Simulation summary

CaPm3Mn4O12 (space group Pm) by r2SCAN+U => nearest neighbours (Mn–O) 1.95 Å, nearest neighbours (Ca–O) 2.34 Å, nearest neighbours (Pm–O) 2.35 Å
RhIrGe4 (space group C2/c) by DFT-r2SCAN => interband ε2 (0.5 eV) 48, interband ε2 (0.75 eV) 31, interband ε2 (1 eV) 30, interband ε2 (1.25 eV) 32, interband ε2 (1.5 eV) 24, interband ε2 (2 eV) 14
GdCI (space group C2/m) by r2SCAN+rVV10 => field gradient Vzz (Gd) -12.1 ×10²¹ V/m², field gradient's asymmetry (Gd) 0.34, quadrupole coupling size (Gd) 372 MHz, highest NQR line (Gd) 189 MHz, field gradient Vzz (C) -5.06 ×10²¹ V/m², field gradient's asymmetry (C) 0.18
Mg3Ir2In3 (space group P-62m) by DFT-r2SCAN (remark: metallic, and in good metals electrons carry most of the heat) => bulk over shear modulus 2.54, longitudinal sound speed 3.89 km/s, transverse sound speed 1.97 km/s, mean sound speed 2.21 km/s, Debye temperature 247 K, minimum lattice thermal conductivity 0.62 W/(m K)